Calculated properties

YbHg2 [No. 191], Ta atom occupying an Yb lattice site, site fraction 1/12 by hybrid DFT (HSE06) (remark: doubtful: it includes the strain energy of another functional's geometry) → substitutional energy 4.07 eV